When an As dopant on a Si site (As(Si)) (next to 3 Mn and 6 Sc) in MnScSi (P-62m) (11.1% As doping) is calculated with PBEsol, the a-axis lattice constant is 6.452 Å, the c is 3.778 Å, the mean distance between the dopant and its 9 nearest neighbours is 2.671 Å and the atomic volume change ΔΩ/Ω_0 is 0.193 %. We ran PBEsol on Cd3MgO4 (Pm-3m) and found that its compression modulus is 148 GPa. When a neutral H interstitial in Ga4TeSe3 (P3m1) (32-atom cell, from the pure elements) is calculated with r²SCAN+D3(BJ) (remark: doubtful), the defect formation enthalpy ΔH_f is 1.45 eV. When the (100) surface of Pd2InAs (Pmn21) (7.1 Å film) is calculated with r2SCAN, the N(E) within ~0.2 eV of E_F is 0.427 states/eV per atom. We ran PBEsol on a two-dimensional crystal of B4C2SeTe and found that its a-axis lattice constant is 2.954 Å, its mean nearest-neighbour distance is 1.761 Å, its vertical height h between the lowest and highest atoms is 3.296 Å, its mean bond length at the Te site for 3-fold coordination is 2.315 Å and its mean bond length at the Se site for 3-fold coordination is 1.989 Å. We ran LDA on the (110) surface of rock-salt TiN (Fm-3m) (7.5 Å film) and found that its N(E) within ~0.2 eV of E_F is 0.489 states/eV per atom. We ran r2SCAN on a Ge dopant on a Sb site (Ge(Sb)) in Al3InSb4 (P-43m) (25% Ge doping) and found that its calculated maximum gap around the Fermi energy is 0.947 eV and its calculated HOMO-LUMO energy gap ΔE_HL is 0.000 eV. We ran r2SCAN on WTeMoO9 (P3m1) (remark: doubtful: it includes the strain energy of another functional's geometry) and found that its W2MoO9–Te2MoO9 mixing energy (P-3m1 endmembers as reference) is -24.08 meV atom⁻¹. When AgAuSn (I4mm) is calculated with PBEsol, the a-axis lattice constant is 3.673 Å, the c is 8.565 Å, the mass per unit volume is 12.17 g/cm^3, the mean nearest-neighbour distance is 2.825 Å and the separation of the closest pair of atoms is 2.803 Å. When the (010) surface of FeNiB2 (Pmn21) (5.2 Å film) is calculated with PBE (remark: doubtful), the N(E) within ~0.2 eV of E_F is 0.937 states/eV per atom. When the (0001) ilmenite-type lithium niobate surface (film thickness 14.2 Å) is calculated with MACE-MPA-0+D3(BJ) (machine-learned potential), the surface energy γ is 0.69 J/m2. When the (10-10) C2InV surface (P63mc) (film thickness 11.8 Å) is calculated with PET-OMat-S (machine-learned potential), the surface energy γ is 1.39 J/m2.